Calculated properties

tetragonal Ag1 Al5 Ni4 (P4/mmm) by r2SCAN (remark: doubtful) => density of states N(E) averaged over approximately EF ± 0.2 eV 0.355 states/eV per atom
trigonal C4 Ta1 Ti2 V3 (P-3m1), P = 16 GPa by PBEsol+SOC => density of states N(E) averaged over approximately EF ± 0.2 eV 0.537 states/eV per atom, largest local magnetic moment (spin contribution) 0.535 μB, magnitude of the largest atomic orbital magnetic moment 0.001 μB
trigonal Cu1 V2 (P-3m1) by optPBE-vdW => density of states N(E) averaged over approximately EF ± 0.2 eV 1.261 states/eV per atom
D022-MgAl3 (I4/mmm) by SCAN => density of states N(E) averaged over approximately EF ± 0.2 eV 0.365 states/eV per atom, average Fermi velocity 12.62 10⁵ m/s
tetragonal Au5 Ti3 (P4/mmm) by WC => density of states N(E) averaged over approximately EF ± 0.2 eV 0.865 states/eV per atom, spin polarisation of the electronic states near the Fermi level 12.64 %, largest local magnetic moment (spin contribution) 0.306 μB
tetragonal Co3 Nb1 V2 (P4/mmm) by r²SCAN+SOC => density of states N(E) averaged over approximately EF ± 0.2 eV 0.880 states/eV per atom, largest local magnetic moment (spin contribution) 1.420 μB, magnitude of the largest atomic orbital magnetic moment 0.035 μB
orthorhombic Ni1 Sb1 Zr1 (Cmcm) by vdW-DF-cx => density of states N(E) averaged over approximately EF ± 0.2 eV 0.711 states/eV per atom
1T-palladium diselenide, applied [0001]–[1-100] shear of +3.6% by r²SCAN+SOC => density of states N(E) averaged over approximately EF ± 0.2 eV 0.377 states/eV per atom, average Fermi velocity 4.980 10⁵ m/s, energy difference ΔE with respect to the unstrained lattice 1.314 meV atom⁻¹, τ 0.583 GPa
tetragonal Bi2 Hg1 Sn2 (I4/mmm) by r²SCAN+SOC => density of states N(E) averaged over approximately EF ± 0.2 eV 0.368 states/eV per atom
PuNTe (P4/nmm), +3% biaxial strain in the (001) plane by PBEsol => density of states N(E) averaged over approximately EF ± 0.2 eV 1.665 states/eV per atom, spin polarisation of the electronic states near the Fermi level 69.20 %, largest local magnetic moment (spin contribution) 3.979 μB, energy difference ΔE with respect to the unstrained lattice 19.07 meV atom⁻¹, mean in-plane stress σ∥ (positive = tensile) 5.514 GPa
cubic Cr2 Ir1 (Fd-3m), (001) biaxial strain, ε = +1% by r²SCAN+rVV10 => density of states N(E) averaged over approximately EF ± 0.2 eV 0.693 states/eV per atom, energy difference ΔE with respect to the unstrained lattice 3.715 meV atom⁻¹, mean in-plane stress σ∥ (positive = tensile) 4.961 GPa
tetragonal Cd1 Pt8 (I4/mmm) by LDA (VWN) => density of states N(E) averaged over approximately EF ± 0.2 eV 1.099 states/eV per atom
tetragonal Nb5 O2 (I4/mmm) by r²SCAN+D3(BJ) => density of states N(E) averaged over approximately EF ± 0.2 eV 0.582 states/eV per atom, Hill-averaged shear modulus GH 74.07 GPa, Hill Young's modulus EH 200.1 GPa, C11 335.8 GPa, C12 206.8 GPa, C13 131.4 GPa
tetragonal Cr1 O2 Sr1 (P4/mmm) by v2-sregTM (remark: not the ground state) => density of states N(E) averaged over approximately EF ± 0.2 eV 0.637 states/eV per atom, average Fermi velocity 2.373 10⁵ m/s, spin polarisation of the electronic states near the Fermi level 72.22 %, largest local magnetic moment (spin contribution) 2.730 μB
tetragonal Au1 Cu1 Sn1 (I4/mmm), +3% biaxial strain parallel to (001), zero out-of-plane strain by r²SCAN+SOC => density of states N(E) averaged over approximately EF ± 0.2 eV 0.311 states/eV per atom, energy difference ΔE with respect to the unstrained lattice 19.25 meV atom⁻¹, mean in-plane stress σ∥ (positive = tensile) 5.206 GPa
monoclinic Fe1 S2 Se2 W1 (C2/m), lattice parameters set to SnWS₂Se₂ values by r2SCAN => density of states N(E) averaged over approximately EF ± 0.2 eV 0.591 states/eV per atom, largest local magnetic moment (spin contribution) 3.566 μB
CaBiF6 (C2/m) by r²SCAN+D3(BJ) => density of states N(E) averaged over approximately EF ± 0.2 eV 0.568 states/eV per atom
monoclinic Au2 Ga2 Pd3 (C2/m), uniaxially strained by -3% along [001] by r2SCAN (remark: doubtful: the cells may differ in a second way, such as a distortion that only some of them made, so their differences needn't come from the stated change) => density of states N(E) averaged over approximately EF ± 0.2 eV 0.328 states/eV per atom, energy difference ΔE with respect to the unstrained lattice -3.120 meV atom⁻¹, uniaxial stress σ (positive in tension) -1.303 GPa
orthorhombic Hf3 Si4 Ta3 (Amm2), lattice parameters set to Ti₃Ta₃Si₄ values by PBEsol => density of states N(E) averaged over approximately EF ± 0.2 eV 0.287 states/eV per atom
rhombohedral Co2 Pb5 (R-3m) by WC => density of states N(E) averaged over approximately EF ± 0.2 eV 0.730 states/eV per atom
rhombohedral ordered Sc₂In₀.₅Ga₀.₅C (R-3m) by r2SCAN => density of states N(E) averaged over approximately EF ± 0.2 eV 0.432 states/eV per atom
tetragonal Co4 Pt3 Ti1 (I4/mmm), P = 9 GPa by WC => density of states N(E) averaged over approximately EF ± 0.2 eV 0.990 states/eV per atom, spin polarisation of the electronic states near the Fermi level -58.53 %, largest local magnetic moment (spin contribution) 1.312 μB
monoclinic Fe1 Ni2 (P2/m), applied [010]–[001] shear of +1.8% by PBEsol => density of states N(E) averaged over approximately EF ± 0.2 eV 0.925 states/eV per atom, spin polarisation of the electronic states near the Fermi level -63.08 %, largest local magnetic moment (spin contribution) 2.593 μB, energy difference ΔE with respect to the unstrained lattice 0.835 meV atom⁻¹, τ 1.389 GPa
hexagonal Mo1 S4 Se2 Ta2 (P-6m2) by rev-vdW-DF2 => density of states N(E) averaged over approximately EF ± 0.2 eV 0.606 states/eV per atom
monoclinic Co2 Cr1 Te4 (C2/m) by v2-sregTM => density of states N(E) averaged over approximately EF ± 0.2 eV 0.372 states/eV per atom, spin polarisation of the electronic states near the Fermi level 70.80 %, largest local magnetic moment (spin contribution) 2.961 μB
orthorhombic ordered Hf₀.₂₅Ti₀.₇₅C (Pmmm) by rev-vdW-DF2 => density of states N(E) averaged over approximately EF ± 0.2 eV 0.279 states/eV per atom
ζ-V₄C₃ by HSE06 => density of states N(E) averaged over approximately EF ± 0.2 eV 0.328 states/eV per atom
orthorhombic Cu3 S6 Tl1 (Cmmm) by LDA => density of states N(E) averaged over approximately EF ± 0.2 eV 0.745 states/eV per atom
orthorhombic Ta1 W1 Zr1 (Imma) by LAK => density of states N(E) averaged over approximately EF ± 0.2 eV 1.229 states/eV per atom
In3BN2P2 (P3m1), at 1.5 GPa by HSE06 => density of states N(E) averaged over approximately EF ± 0.2 eV 0.052 states/eV per atom
tetragonal Co2 Cu1 Hf2 (P4/mbm) by PBEsol => density of states N(E) averaged over approximately EF ± 0.2 eV 0.990 states/eV per atom, Hill-averaged shear modulus GH 43.98 GPa, Hill Young's modulus EH 121.2 GPa, C11 202.6 GPa, C12 129.7 GPa, C13 158.2 GPa
orthorhombic Al2 Cu2 In1 Sc2 Sn1 (Cmmm), +2.25% biaxial strain parallel to (100), zero out-of-plane strain by r2SCAN => density of states N(E) averaged over approximately EF ± 0.2 eV 0.431 states/eV per atom, energy difference ΔE with respect to the unstrained lattice 11.12 meV atom⁻¹, mean in-plane stress σ∥ (positive = tensile) 4.185 GPa